DFT results

PBEsol predicts that TiRhCuAl (P4mm) has a c13 of 147.9 GPa, a c33 of 204.7 GPa, a c44 of 102.1 GPa, a direction-averaged Drude plasma frequency of 4.363 eV, an intraband plasma frequency ω_p (E ∥ ab) of 4.348 eV and a bare c-axis plasma frequency ω_p,c of 4.394 eV.